Calculated properties

* L12 Mn3Ge, ε_[001] = -2.4%, uniaxial: LAK (remark: doubtful) strain energy 0.522 meV per atom, stress along the uniaxial loading direction (positive for tension) -0.665 GPa
* YGaAl2N4 (Pmm2), ε_[010] = +3.6%, uniaxial: r2SCAN+D3(BJ)-ATM strain energy 5.598 meV per atom, stress along the uniaxial loading direction (positive for tension) 3.824 GPa
* L12 Fe3Pt (Pm-3m), +1.2% biaxial strain in the (110) plane: MEAM (force field) strain energy 3.458 meV per atom, average in-plane stress (tensile positive) 3.635 GPa
* In4AsPSb2 (I-4), under uniaxial strain of +2% in the [001] direction, other dimensions fixed: r2SCAN+D3(BJ)-ATM strain energy 2.879 meV per atom, stress along the uniaxial loading direction (positive for tension) 1.501 GPa